Calculated properties

Rh₂Sn in #62 | DFT-PBE | DOS within ~0.4 eV of EF: 0.778 states/eV per atom
ordered Hg₀.₅Zn₀.₅Br₂, two-dimensional crystal | DFT (LDA) | CBM depth below vacuum: 4.78 eV
Ti3Ta2Al11 in P4mm, +3.6% uniaxial strain along [100] | DFT-PBE | DOS within ~0.4 eV of EF: 0.428 states/eV per atom
hcp Ni | MEAM (force field) | minimum optical phonon frequency ω_min at the Γ point (imaginary modes negative): 156.5 cm-1